{"compound": "quadruple perovskite ThMn4Cu3O12", "method": "r2SCAN+U", "average volume of copper atoms by Bader partitioning [Å3]": 9.8, "average volume of manganese atoms by Bader partitioning [Å3]": 7.0, "average volume of thorium atoms by Bader partitioning [Å3]": 15.3, "average volume of oxygen atoms by Bader partitioning [Å3]": 10.6}
{"compound": "Ba6IrO2", "space_group": "C2/c", "method": "r2SCAN+rVV10", "average volume of barium atoms by Bader partitioning [Å3]": 49.3, "average volume of iridium atoms by Bader partitioning [Å3]": 47.4, "average volume of oxygen atoms by Bader partitioning [Å3]": 20.2}
{"compound": "VCdKBr6", "space_group": "C2/c, No. 15", "method": "r2SCAN+U+rVV10", "average volume of potassium atoms by Bader partitioning [Å3]": 21.9, "average volume of cadmium atoms by Bader partitioning [Å3]": 17.0, "average volume of vanadium atoms by Bader partitioning [Å3]": 10.4, "average volume of bromine atoms by Bader partitioning [Å3]": 38.5}
{"compound": "Cr5MoGe2", "space_group": "P-4m2, No. 115", "method": "DFT-r2SCAN", "average volume of molybdenum atoms by Bader partitioning [Å3]": 14.8, "average volume of chromium atoms by Bader partitioning [Å3]": 10.9, "average volume of germanium atoms by Bader partitioning [Å3]": 15.3}
{"compound": "Mg11LaLi", "space_group": "C2/m, No. 12", "method": "DFT-r2SCAN", "average volume of lithium atoms by Bader partitioning [Å3]": 4.0, "average volume of lanthanum atoms by Bader partitioning [Å3]": 30.6, "average volume of magnesium atoms by Bader partitioning [Å3]": 20.2}
{"compound": "SnSrS2F", "space_group": "P4/nmm, No. 129", "method": "DFT-r2SCAN", "average volume of strontium atoms by Bader partitioning [Å3]": 16.7, "average volume of tin atoms by Bader partitioning [Å3]": 19.4, "average volume of sulfur atoms by Bader partitioning [Å3]": 28.8, "average volume of fluorine atoms by Bader partitioning [Å3]": 13.3}
{"compound": "Hf2As", "space_group": "Pnnm, No. 58", "method": "DFT-r2SCAN", "average volume of hafnium atoms by Bader partitioning [Å3]": 17.6, "average volume of arsenic atoms by Bader partitioning [Å3]": 23.5}
{"compound": "La9Rh4Ir2", "space_group": "P-3c1", "method": "DFT-r2SCAN", "average volume of lanthanum atoms by Bader partitioning [Å3]": 27.8, "average volume of rhodium atoms by Bader partitioning [Å3]": 31.8, "average volume of iridium atoms by Bader partitioning [Å3]": 33.8}
{"compound": "NiPdGaAl", "space_group": "F-43m", "method": "DFT-r2SCAN", "average volume of nickel atoms by Bader partitioning [Å3]": 14.5, "average volume of palladium atoms by Bader partitioning [Å3]": 19.5, "average volume of gallium atoms by Bader partitioning [Å3]": 12.3, "average volume of aluminum atoms by Bader partitioning [Å3]": 6.4}
{"compound": "MgEuGe", "space_group": "Pnma, No. 62", "method": "DFT-r2SCAN", "average volume of europium atoms by Bader partitioning [Å3]": 22.4, "average volume of magnesium atoms by Bader partitioning [Å3]": 8.1, "average volume of germanium atoms by Bader partitioning [Å3]": 42.4}
{"compound": "In2Au9Ca3", "space_group": "Immm, No. 71", "method": "DFT-r2SCAN", "average volume of calcium atoms by Bader partitioning [Å3]": 13.8, "average volume of gold atoms by Bader partitioning [Å3]": 24.9, "average volume of indium atoms by Bader partitioning [Å3]": 18.4}
{"compound": "Gd2TiO5", "space_group": "Pnma", "method": "DFT-r2SCAN", "average volume of gadolinium atoms by Bader partitioning [Å3]": 14.5, "average volume of titanium atoms by Bader partitioning [Å3]": 7.7, "average volume of oxygen atoms by Bader partitioning [Å3]": 14.9}
{"compound": "La4N2S3", "space_group": "Pnnm, No. 58", "method": "DFT-r2SCAN", "average volume of lanthanum atoms by Bader partitioning [Å3]": 21.8, "average volume of nitrogen atoms by Bader partitioning [Å3]": 18.0, "average volume of sulfur atoms by Bader partitioning [Å3]": 30.7}
{"compound": "MgAl10O16", "space_group": "R3m", "method": "DFT-r2SCAN", "average volume of magnesium atoms by Bader partitioning [Å3]": 4.9, "average volume of aluminum atoms by Bader partitioning [Å3]": 3.3, "average volume of oxygen atoms by Bader partitioning [Å3]": 13.3}
{"compound": "Pd9Au2Sn", "space_group": "P4/mmm", "method": "DFT-r2SCAN", "average volume of palladium atoms by Bader partitioning [Å3]": 15.4, "average volume of gold atoms by Bader partitioning [Å3]": 17.4, "average volume of tin atoms by Bader partitioning [Å3]": 14.9}
{"compound": "aluminum titanate", "space_group": "Cmc2_1, No. 36", "method": "DFT-r2SCAN", "average volume of aluminum atoms by Bader partitioning [Å3]": 3.3, "average volume of titanium atoms by Bader partitioning [Å3]": 6.9, "average volume of oxygen atoms by Bader partitioning [Å3]": 13.6}
{"compound": "perovskite gadolinium manganite", "method": "r2SCAN+U", "average volume of gadolinium atoms by Bader partitioning [Å3]": 13.9, "average volume of manganese atoms by Bader partitioning [Å3]": 7.7, "average volume of oxygen atoms by Bader partitioning [Å3]": 12.2}
{"compound": "RhScY3", "space_group": "C2/m, No. 12", "method": "DFT-r2SCAN", "average volume of yttrium atoms by Bader partitioning [Å3]": 26.3, "average volume of scandium atoms by Bader partitioning [Å3]": 23.3, "average volume of rhodium atoms by Bader partitioning [Å3]": 39.4}
{"compound": "Ba2PCl", "space_group": "R-3m, No. 166", "method": "r2SCAN+rVV10", "average volume of barium atoms by Bader partitioning [Å3]": 29.8, "average volume of phosphorus atoms by Bader partitioning [Å3]": 43.0, "average volume of chlorine atoms by Bader partitioning [Å3]": 36.6}
{"compound": "Y2Ir3Ga9", "space_group": "Cmcm", "method": "DFT-r2SCAN", "average volume of yttrium atoms by Bader partitioning [Å3]": 15.0, "average volume of iridium atoms by Bader partitioning [Å3]": 22.6, "average volume of gallium atoms by Bader partitioning [Å3]": 14.8}
{"compound": "In2Mg9Ba", "space_group": "I4_1/amd, No. 141", "method": "DFT-r2SCAN", "average volume of barium atoms by Bader partitioning [Å3]": 32.3, "average volume of magnesium atoms by Bader partitioning [Å3]": 15.8, "average volume of indium atoms by Bader partitioning [Å3]": 61.2}
{"compound": "Ir2La6C", "space_group": "P2_1/c, No. 14", "method": "DFT-r2SCAN", "average volume of lanthanum atoms by Bader partitioning [Å3]": 27.6, "average volume of iridium atoms by Bader partitioning [Å3]": 35.7, "average volume of carbon atoms by Bader partitioning [Å3]": 17.6}
{"compound": "W2Ni3Si", "space_group": "P63/mmc", "method": "DFT-r2SCAN", "average volume of tungsten atoms by Bader partitioning [Å3]": 14.5, "average volume of nickel atoms by Bader partitioning [Å3]": 10.7, "average volume of silicon atoms by Bader partitioning [Å3]": 11.0}
{"compound": "ZnCu2GeTe3S", "space_group": "Cm, No. 8", "method": "r2SCAN+rVV10", "average volume of copper atoms by Bader partitioning [Å3]": 15.8, "average volume of zinc atoms by Bader partitioning [Å3]": 16.1, "average volume of germanium atoms by Bader partitioning [Å3]": 19.1, "average volume of tellurium atoms by Bader partitioning [Å3]": 34.6, "average volume of sulfur atoms by Bader partitioning [Å3]": 24.7}
{"compound": "ReCa4N5", "space_group": "I4, No. 79", "method": "DFT-r2SCAN", "average volume of calcium atoms by Bader partitioning [Å3]": 12.0, "average volume of rhenium atoms by Bader partitioning [Å3]": 11.6, "average volume of nitrogen atoms by Bader partitioning [Å3]": 15.7}
{"compound": "CaS2O6", "space_group": "R3, No. 146", "method": "r2SCAN+rVV10", "average volume of calcium atoms by Bader partitioning [Å3]": 12.8, "average volume of sulfur atoms by Bader partitioning [Å3]": 5.6, "average volume of oxygen atoms by Bader partitioning [Å3]": 18.4}
{"compound": "calcium nitride", "space_group": "C2/m, No. 12", "method": "DFT-r2SCAN", "average volume of calcium atoms by Bader partitioning [Å3]": 13.6, "average volume of nitrogen atoms by Bader partitioning [Å3]": 22.3}
{"compound": "FeBaN2", "space_group": "C2/c, No. 15", "method": "DFT-r2SCAN", "average volume of barium atoms by Bader partitioning [Å3]": 24.5, "average volume of iron atoms by Bader partitioning [Å3]": 9.4, "average volume of nitrogen atoms by Bader partitioning [Å3]": 15.7}
{"compound": "NpPbCa2O6", "space_group": "R3, No. 146", "method": "r2SCAN+U", "average volume of calcium atoms by Bader partitioning [Å3]": 12.3, "average volume of lead atoms by Bader partitioning [Å3]": 22.0, "average volume of neptunium atoms by Bader partitioning [Å3]": 14.4, "average volume of oxygen atoms by Bader partitioning [Å3]": 15.8}
{"compound": "Nb5TiC4", "space_group": "C2/m, No. 12", "method": "DFT-r2SCAN", "average volume of titanium atoms by Bader partitioning [Å3]": 7.9, "average volume of niobium atoms by Bader partitioning [Å3]": 14.8, "average volume of carbon atoms by Bader partitioning [Å3]": 11.7}
{"compound": "SnTi4C2Sb", "space_group": "P-6m2, No. 187", "method": "DFT-r2SCAN", "average volume of titanium atoms by Bader partitioning [Å3]": 9.8, "average volume of tin atoms by Bader partitioning [Å3]": 26.5, "average volume of carbon atoms by Bader partitioning [Å3]": 14.1, "average volume of antimony atoms by Bader partitioning [Å3]": 25.6}
{"compound": "SnPd9Fe2", "space_group": "P4/mmm, No. 123", "method": "DFT-r2SCAN", "average volume of iron atoms by Bader partitioning [Å3]": 10.9, "average volume of palladium atoms by Bader partitioning [Å3]": 15.8, "average volume of tin atoms by Bader partitioning [Å3]": 15.3}